Simulation summary

monoclinic Mo$_3$VS$_2$Se$_6$ (Pm) (-2.4% biaxial strain parallel to (001)) was studied in r2SCAN+D3(BJ), where its maximum distance from V to its first-shell neighbors equals 2.454 Å and its lattice strain perpendicular to the (001) planes equals 1.096 %.
rhombohedral InSbSeTe$_2$ (R3m) (at p = 2 GPa) was studied in r2SCAN+D3(BJ), where its median photon energy of the optical transitions equals 2.200 eV.